{"formula": "non-polar orthorhombic (Pbcn) HfO2 with Mg on 6.25% of the cation sites and W on 6.25% of the cation sites", "case": "stress-free, one quasi-random Hf28Mg2W2O64 cell", "xc": "r2SCAN meta-GGA", "remark": "not checked against measurements", "energy relative to the polar Pca21 phase [meV per formula unit]": -6.8}